DFT results

monoclinic ordered Hf0.5Ti0.5O2 in P2/c, (001) surface, 5.1 Å film / PET-MAD-S 1.6 (machine-learned potential) / surface energy 1.32 J m-2